Calculations on LaCu2Si in R-3m with PW91 yield a volume of 19 Å³ per atom.
Calculations on Mn2STe in P3m1 with DFT-PBEsol yield a mean Fermi velocity of 3.297 10⁵ m/s and a largest spin moment on one atom of 3.793 μB.